First-principles data

When the reaction In(CH3)2* → InCH3* + CH3* (decomposition of an adsorbed fragment; the group's CH3 moves to a surface Ge atom that is three or more bonds from its site, and its In atom bonds to a surface Ge atom that is two bonds from its site) at the two atoms of one dimer (Ge-In(CH3)2 and Ge-CH3) on Ge(001)-(2×1), bare except at the reaction site (cell cross-section 2.56 nm² parallel to the surface) is calculated with r²SCAN+rVV10 (remark: the reference surface relaxed to a lower form), the length of the new C-Ge bond in the product is 1.98 Å and the length of the new In-Ge bond in the product is 2.76 Å.